crystal & symmetry & method & G-modulus [GPa] & Young's modulus E [GPa] \\
\hline
NbHf$_3$Si$_4$As$_4$ & #12 & r2SCAN & 90 & 221 \\